- Al2Cu2Se3Te [C2, no. 5], +0.8% uniaxial strain along [100]: PET-OMAD-S (machine-learned potential) energy relative to the unstrained cell 0.258 meV/atom, uniaxial stress, positive in tension 0.458 GPa